Simulation summary

polar orthorhombic hafnium oxide in Pca2$_{1}$, O vacancy adjacent to a substitutional Mg impurity at the Hf site, charge -1, spin 1/2, on the O site with 3 Hf at a mean 2.10 Å, about C1 symmetry, nucleus: Hf with 7 O at 2.04 to 2.27 Å, 3.52 Å from the atom with the most spin by HSE06 (remark: the electron may be partly the host's own) → net spin on the atom (in its Voronoi cell) 0.006 electrons, net s spin on the atom (in its PAW sphere) 0.001 electrons, net d spin on the atom (in its PAW sphere) 0.005 electrons
4H-SiC in P63mc, Os on Si's site, 4H polytype, charge +1, spin 1/2, on the quasi-cubic site of Si, about Cs symmetry, nucleus: Si with 4 C at 1.87 to 1.91 Å, 3.11 Å from the atom with the most spin, mean of 4 alike by PBEsol on HSE06 geometries → net spin on the atom (in its Voronoi cell) 0.019 electrons